DFT results

a-InGaZnO₄, Zn atom (bonded to 5 O; 2.64 Å from the defect) at interstitial H (charge +1; as a hydroxyl; nearest metals Ga at 2.3 Å, Zn at 2.4 Å, Zn at 2.6 Å, In at 2.8 Å and In at 2.8 Å)
functional: r²SCAN
remark: such values missed their lab check; a learned potential made the glass; includes a lasting rearrangement of the glass
electric quadrupole interaction constant C_Q(⁶⁷Zn): 15.9 MHz
electric-field-gradient (EFG) asymmetry η: 0.37